Computed values

lead scandium zirconium oxide (PbSc₂ZrO₆) (space group R32, rhombohedral), at 4 GPa; DFT (PBEsol); change in volume: -2.692 %
praseodymium copper sulfide (Pr₂CuS₄) (space group I4/mmm, tetragonal), at 2 GPa; DFT (PBEsol); change in volume: -2.160 %
Sn₃TiS₂Se₆ (space group P3m1, trigonal), at 4.5 GPa; PBE+D3(BJ); change in volume: -9.220 %
ordered Ga₀.₇₅Al₀.₂₅P (space group R3m, rhombohedral), at 4.5 GPa; DFT (PBE); change in volume: -4.999 %
platinum bismuth telluride (Pt₈Bi₂Te) (space group P4/mmm, tetragonal), at 4.5 GPa; DFT (PBEsol); change in volume: -2.381 %
ordered Ta₀.₇₅Nb₀.₂₅Ru (space group I4/mmm, tetragonal), at 8 GPa; DFT (PBE); change in volume: -3.051 %
AgCuNiSn intermetallic (space group R3m, rhombohedral), at 5 GPa; r2SCAN meta-GGA; change in volume: -3.791 %
hafnium zirconium titanium oxide (HfZr₂TiO₈) (space group P4̄m2, tetragonal), at 8 GPa; DFT (PBE); change in volume: -4.432 %
hafnium tungsten vanadium carbide (HfWVC₃) (space group P3̄m1, trigonal), at 5 GPa; DFT (PBE); change in volume: -1.626 %
D019 SnTi₃, at 6 GPa; DFT (PBEsol); change in volume: -4.251 %
SnBaO₂S (space group P4/mmm, tetragonal), at 6 GPa; DFT (PBEsol); change in volume: -5.318 %
PtNiAl3 (space group P3m1), at 8 GPa; r2SCAN meta-GGA; change in volume: -4.579 %
Ga₂In₂N₃As (space group P3m1, trigonal), at 3 GPa; r²SCAN+D3(BJ); change in volume: -3.909 %
strontium hafnium titanium oxide (Sr₂HfTiO₆) (space group P4/mmm, tetragonal), at 12 GPa; DFT (PBEsol); change in volume: -5.710 %
V2O5 (space group I4/mmm), at 8 GPa; DFT (PBEsol); change in volume: -5.321 %
Sb₂Te₃ (space group R3̄m, rhombohedral), at 6 GPa; PBE+D3(BJ); change in volume: -10.23 %
beta-InSe, at 0.5 GPa; PBE+D3(BJ); change in volume: -1.718 %
ordered Ni₃Ga₀.₅Al₀.₅ (space group P4/mmm, tetragonal), at 1.5 GPa; DFT (PBEsol); change in volume: -0.710 %
Na3TaNb2O9 (space group P-3m1), at 5 GPa; DFT (PBE); change in volume: -2.514 %
WMoO6 (space group P4/mmm), at 2.5 GPa; DFT (PBE); change in volume: -1.113 %
rubidium lead iodide (RbPb₂I₅) (space group I4/mcm, tetragonal), at 2 GPa; DFT (PBEsol); change in volume: -9.181 %
lead germanide (Pb₃Ge₁₃) (space group P3m1, trigonal), at 2 GPa; DFT (PBE); change in volume: -3.817 %
Ta4NbVN6 (space group P-6), at 2.5 GPa; r2SCAN meta-GGA; change in volume: -0.796 %
tetragonal HfO₂, at 12 GPa; DFT (PBEsol); change in volume: -5.033 %